DFT results

| formula | symmetry | system | method | remark | result |
|---|---|---|---|---|---|
| magnesium selenate (MgSeO4) | Pnma | p-type transport | r2SCAN+SOC | - | peak thermoelectric power factor per relaxation time at 600 K 22 ×10¹⁰ W/(m K² s); peak thermoelectric power factor per relaxation time at 900 K 25 ×10¹⁰ W/(m K² s) |
| copper(II) sulfide (0001) on InGaAs2(100) [zincblende (110)] | - | - | r2SCAN+rVV10 | - | shortest interatomic distance across the interface 2.40 Å; interface dipole potential step ΔV 0.89 eV |
| ordered Hf0.5Ti0.5Zn2 | Pmmm | - | r²SCAN | - | minimum spin-wave velocity 14 km s⁻¹ |
| Sr2FeIr2 | Immm | 193Ir Mössbauer spectroscopy | r²SCAN | - | Ir Mössbauer ΔEQ -3.66 mm/s; Vzz at the Ir nucleus -21.9 ×10²¹ V/m²; η of the EFG at Ir 0.72 |
| Ba2Ir2Ge2B | C2/m | - | r²SCAN | - | Vzz at the Ir nucleus 8.08 ×10²¹ V/m²; η of the EFG at Ir 0.14 |
| Ac2AuO2 | I4/mmm | 197Au Mössbauer spectroscopy | r²SCAN | - | Au Mössbauer ΔEQ 3.23 mm/s; Vzz at the Au nucleus 30.5 ×10²¹ V/m²; η of the EFG at Au 0.00 |
| Ni3Sn4(100) on GeAsSe(001) | - | - | r2SCAN+rVV10 | - | interface dipole potential step ΔV -0.28 eV |
| orthorhombic bismuth vanadate (001) contacted by silver(111) | - | - | r2SCAN+rVV10 with HSE06 band edges | this method failed a lab check: a barrier's change between two metals on one substrate | n-type barrier height 0.26 eV |
| MoSe2 on BiTeCl | - | - | r2SCAN+rVV10 with HSE06 band edges | unreliable, as it has next to no gap | conduction-band edge of MoSe2 above that of BiTeCl 1.974 eV |
| AgAuAl2Te4 | I-42m | 197Au Mössbauer spectroscopy | r2SCAN+rVV10 | - | Au Mössbauer ΔEQ -0.67 mm/s; Vzz at the Au nucleus -6.34 ×10²¹ V/m²; η of the EFG at Au 0.00 |
| holmium monotelluride (100) on silica(001) [P41212] | - | - | r2SCAN+rVV10 | this method failed a lab check: work of separation | interface separation energy 0.95 J m⁻² |
| zircon-type hafnium silicate | - | Al(Si)-La(Hf) pair | HSE | Al_Si–La_Hf can rearrange into a lower defect; shallow levels aren't counted | lowest stable charge state -2 e |
| FePtAl2 | P4/mmm | - | r²SCAN | - | Curie point 423 K; quadratic spin-wave dispersion coefficient 328 meV Å²; exchange stiffness 4.9 pJ/m |
| Rh2O3(II)-type ferric oxide | Pbcn | - | r2SCAN+U | - | energy of the most stable non-altermagnetic spin configuration with respect to the most stable altermagnetic one 22 meV per magnetic atom |
| barium zinc niobate (Ba3ZnNb2O9) | P-3m1 | F(O) defect, on the 6i (0.17, 0.83, 0.68) site | r2SCAN with HSE06 band edges | further charges may be stable | (1+/0) charge transition level below the CBM 0.36 eV |
| Ba3Sr3AgZn2 | P-62m | - | r²SCAN | - | Sr quadrupolar coupling constant CQ (absolute value) 13.6 MHz; maximum strontium nuclear quadrupole resonance (NQR) frequency 2.22 MHz; Vzz at the Ag nucleus -3.50 ×10²¹ V/m²; η of the EFG at Ag 0.02; Vzz at the Zn nucleus -1.85 ×10²¹ V/m²; η of the EFG at Zn 0.04 |